Simulation summary

Zr4AgAl3 (Pmmm) was studied in PET-OMAD-S (machine-learned potential), where its Voigt–Reuss–Hill shear modulus equals 45.53 GPa, its isotropic Young's modulus in the Voigt–Reuss–Hill (VRH) scheme equals 119.6 GPa, its Poisson's ratio ν$_{H}$ in the Hill approximation equals 0.313, its longitudinal sound speed in the polycrystalline material equals 5.244 km/s, its speed of sound (shear waves, polycrystal) equals 2.734 km/s and its Θ$_{D}$ (elastic) equals 342.1 K.
Within SevenNet-0 (machine-learned potential), ZrTaRu$_{2}$ (P4/mmm) is found to have a Voigt–Reuss–Hill shear modulus of 20.14 GPa, an isotropic Young's modulus in the Voigt–Reuss–Hill (VRH) scheme of 58.14 GPa, a stiffness matrix element C11 of 209.4 GPa, a stiffness matrix element C12 of 184.2 GPa, a stiffness matrix element C13 of 151.8 GPa and a stiffness matrix element C33 of 172.8 GPa.
Mg$_{2}$VO$_{3}$ (C2/m) was studied in PBEsol, where its Voigt–Reuss–Hill shear modulus equals 117.7 GPa, its isotropic Young's modulus in the Voigt–Reuss–Hill (VRH) scheme equals 286.0 GPa, its highest spin moment of any atom equals 1.998 μB, its Poisson's ratio ν$_{H}$ in the Hill approximation equals 0.215, its longitudinal sound speed in the polycrystalline material equals 8.603 km/s and its speed of sound (shear waves, polycrystal) equals 5.182 km/s.
NaSrTeI (R3m) was studied in PET-OMAD-S (machine-learned potential), where its Voigt–Reuss–Hill shear modulus equals 9.51 GPa, its isotropic Young's modulus in the Voigt–Reuss–Hill (VRH) scheme equals 24.00 GPa, its stiffness matrix element C11 equals 35.07 GPa, its stiffness matrix element C12 equals 11.13 GPa, its stiffness matrix element C13 equals 10.49 GPa and its stiffness matrix element C33 equals 21.10 GPa.
Within EAM (force field), TaMo$_{8}$ (I4/mmm) is found to have a Voigt–Reuss–Hill shear modulus of 116.2 GPa, an isotropic Young's modulus in the Voigt–Reuss–Hill (VRH) scheme of 302.8 GPa, a stiffness matrix element C11 of 423.3 GPa, a stiffness matrix element C12 of 172.0 GPa, a stiffness matrix element C13 of 171.3 GPa and a stiffness matrix element C33 of 420.4 GPa.
Ga$_{4}$Sn (C2/m) was studied in PET-OMat-S (machine-learned potential) (remark: doubtful: it relaxed to a cell whose proportions differ from the given one's by over 8%), where its Voigt–Reuss–Hill shear modulus equals 5.35 GPa, its isotropic Young's modulus in the Voigt–Reuss–Hill (VRH) scheme equals 15.39 GPa, its Poisson's ratio ν$_{H}$ in the Hill approximation equals 0.439, its longitudinal sound speed in the polycrystalline material equals 2.853 km/s, its speed of sound (shear waves, polycrystal) equals 0.943 km/s and its Θ$_{D}$ (elastic) equals 114.1 K.
Within PET-OMAD-S+D3(BJ) (machine-learned potential), LiAlI$_{4}$ (lithium tetraiodoaluminate) (I-4) is found to have a Voigt–Reuss–Hill shear modulus of 5.37 GPa, an isotropic Young's modulus in the Voigt–Reuss–Hill (VRH) scheme of 14.05 GPa, a stiffness matrix element C11 of 16.44 GPa, a stiffness matrix element C12 of 7.53 GPa, a stiffness matrix element C13 of 11.83 GPa and a stiffness matrix element C33 of 17.68 GPa.
Within PBEsol, CsCuS (Cmcm) is found to have a Voigt–Reuss–Hill shear modulus of 7.01 GPa, an isotropic Young's modulus in the Voigt–Reuss–Hill (VRH) scheme of 18.61 GPa, a Poisson's ratio ν$_{H}$ in the Hill approximation of 0.327, a longitudinal sound speed in the polycrystalline material of 2.646 km/s and a speed of sound (shear waves, polycrystal) of 1.341 km/s.
Within SevenNet-0 (machine-learned potential), V$_{2}$Pd$_{5}$Pt (I4/mmm) is found to have a Voigt–Reuss–Hill shear modulus of 58.53 GPa, an isotropic Young's modulus in the Voigt–Reuss–Hill (VRH) scheme of 157.2 GPa, a maximum zone-centre vibrational frequency of the computational cell of 219.6 cm^-1, a ΔE$_{mix}$ vs. Pm-3m VPt$_{3}$ and Pm-3m VPd$_{3}$ of -9.524 meV per atom, a Poisson's ratio ν$_{H}$ in the Hill approximation of 0.343 and a longitudinal sound speed in the polycrystalline material of 4.604 km/s.
Within MACE-MPA-0 (machine-learned potential), Mg$_{6}$Au$_{2}$Pd (P-3m1) is found to have a Voigt–Reuss–Hill shear modulus of 17.45 GPa, an isotropic Young's modulus in the Voigt–Reuss–Hill (VRH) scheme of 47.51 GPa, a stiffness matrix element C11 of 99.70 GPa, a stiffness matrix element C12 of 58.36 GPa, a stiffness matrix element C13 of 22.56 GPa and a stiffness matrix element C33 of 109.9 GPa.
Within PET-OMAD-S (machine-learned potential), ordered Mg$_{0.75}$Zn$_{0.25}$Se$_{0.25}$Te$_{0.75}$ (R3m) is found to have a Voigt–Reuss–Hill shear modulus of 12.82 GPa, an isotropic Young's modulus in the Voigt–Reuss–Hill (VRH) scheme of 34.74 GPa, a stiffness matrix element C11 of 61.14 GPa, a stiffness matrix element C12 of 30.99 GPa, a stiffness matrix element C13 of 27.74 GPa and a stiffness matrix element C33 of 64.71 GPa.
Within PET-MAD-S 1.6+D3(BJ) (machine-learned potential), AgZn$_{2}$AlS$_{4}$ (I-42m) is found to have a Voigt–Reuss–Hill shear modulus of 25.24 GPa, an isotropic Young's modulus in the Voigt–Reuss–Hill (VRH) scheme of 67.88 GPa, a stiffness matrix element C11 of 95.49 GPa, a stiffness matrix element C12 of 63.38 GPa, a stiffness matrix element C13 of 62.67 GPa and a stiffness matrix element C33 of 88.76 GPa.
Hf$_{2}$TiNbN$_{4}$ (P3m1) was studied in MACE-MPA-0 (machine-learned potential), where its Voigt–Reuss–Hill shear modulus equals 165.8 GPa, its isotropic Young's modulus in the Voigt–Reuss–Hill (VRH) scheme equals 416.8 GPa, its stiffness matrix element C11 equals 534.9 GPa, its stiffness matrix element C12 equals 172.9 GPa, its stiffness matrix element C13 equals 161.1 GPa and its stiffness matrix element C33 equals 511.9 GPa.
Co$_{5}$Ni (P4/mmm) was studied in SevenNet-0 (machine-learned potential), where its Voigt–Reuss–Hill shear modulus equals 63.56 GPa, its isotropic Young's modulus in the Voigt–Reuss–Hill (VRH) scheme equals 166.8 GPa, its stiffness matrix element C11 equals 268.6 GPa, its stiffness matrix element C12 equals 69.38 GPa, its stiffness matrix element C13 equals 116.3 GPa and its stiffness matrix element C33 equals 194.3 GPa.
Within PET-OMAD-S (machine-learned potential), Ta$_{5}$NbC$_{6}$ (P-62m) is found to have a Voigt–Reuss–Hill shear modulus of 129.1 GPa, an isotropic Young's modulus in the Voigt–Reuss–Hill (VRH) scheme of 335.2 GPa, a stiffness matrix element C11 of 409.6 GPa, a stiffness matrix element C12 of 217.3 GPa, a stiffness matrix element C13 of 164.0 GPa and a stiffness matrix element C33 of 599.4 GPa.
TiNb$_{5}$Sb$_{2}$ (P-4m2) was studied in MACE-MPA-0 (machine-learned potential), where its Voigt–Reuss–Hill shear modulus equals 88.56 GPa, its isotropic Young's modulus in the Voigt–Reuss–Hill (VRH) scheme equals 228.8 GPa, its stiffness matrix element C11 equals 316.1 GPa, its stiffness matrix element C12 equals 111.7 GPa, its stiffness matrix element C13 equals 120.0 GPa and its stiffness matrix element C33 equals 312.8 GPa.